DFT results

At the r²SCAN with HSE06 band edges level, a substitutional Cl impurity at the S site (Cl$_{S}$) in Zn$_3$P$_2$S$_8$ (P$\bar{4}$n2) (Wyckoff 8i, at 0.03 0.24 0.37 in direct coordinates) (remark: further charges may be stable) shows a ZPL position for electron capture by a center of charge 0 of 1.74 eV, a structural relaxation energy after a defect of charge 0 captures an electron of 1.06 eV, a mean energy of the phonons coupled to electron capture by a center of charge 0 of 30 meV, a lower limit of the Huang-Rhys parameter for electron capture at q = 0 of 35.2, a classical nonradiative multiphonon (NMP) barrier for electron capture in charge state 0 of 0.11 eV and a PL band maximum ħω_max for radiative capture of a CBM electron in charge state 0 of 0.68 eV.